formula & space group & method & result \\
\hline
In$_3$S$_4$ & Fd$\bar{3}$m & r2SCAN & shear modulus 11 GPa; Young's modulus 32 GPa \\
Mg$_4$Te$_3$Se & P$\bar{4}$m2 & r2SCAN & shear modulus 14 GPa; Young's modulus 39 GPa \\
CeIr$_2$Sn$_2$ & P4/nmm & r2SCAN & shear modulus 35 GPa \\
Y$_4$Sb$_3$S & R$\bar{3}$m & r2SCAN+rVV10 & shear modulus 45 GPa; Young's modulus 111 GPa \\